cesium sodium indium chloride (space group Fm-3m)
functional: DFT-r2SCAN
magnetic moment per atom: 0.00 μB per atom

P2 S1 Si2 (space group Cc)
functional: HSEsol
E$_f$: -0.31 eV atom⁻¹

KNiP3O9 (space group R3)
functional: DFT-PBE
highest magnetic moment on any atom: 1.64 μB
net magnetization: 0.11 T
energetic preference for ferromagnetism over the lowest-lying alternative ordering: 0.0 meV per magnetic atom

Cl1 H1 Mn1 O1 (space group P6$_3$mc)
functional: r²SCAN+rVV10
highest magnetic moment on any atom: 4.18 μB
net magnetization: 0.00 T
energetic preference for ferromagnetism over the lowest-lying alternative ordering: -14 meV per magnetic atom

hexagonal sodium phosphide (space group P6$_3$/mmc)
functional: DFT-HSE06
calculated E$_g$ (direct): 1.13 eV

Li2GdAu4 (space group I4/mmm)
functional: DFT-r2SCAN
V/N: 18.4 Å3/atom

dibarium ferrite (space group Pmna)
functional: r²SCAN+rVV10
V/N: 14.2 Å3/atom

B2 Fe1 O6 Y1 (space group R-3)
functional: DFT-PBE
highest magnetic moment on any atom: 3.86 μB
net magnetization: 0.00 T
energetic preference for ferromagnetism over the lowest-lying alternative ordering: -22 meV per magnetic atom